formula & symmetry & functional & remark & formation energy per atom [eV atom⁻¹] \\
\hline
orthorhombic In3AlSbP3 & Pmm2, orthorhombic & PET-OMAD-S (machine-learned potential) & - & -0.2 \\
monoclinic Ni2NbPO7 & Cm, monoclinic & r²SCAN+rVV10 & not the ground state & -2.1 \\
orthorhombic Ir5Tl & Cmmm, orthorhombic & PET-OMat-S (machine-learned potential) & - & 0.3 \\
cubic MnPb4 & Im-3m, cubic & DFT (PBEsol) & - & 0.3 \\